{"formula": "first-order saddle point on the gas-phase ligand-exchange pathway from HfI4 + SiH2Cl2 to HfHI3 + SiHCl2I", "case": "reaction path with 2S+1 = 1", "xc": "ωB97X-D3(BJ)", "d(Si–I) of the forming bond [Å]": 2.67, "MBO(Si···I) for the bond being formed": 0.73}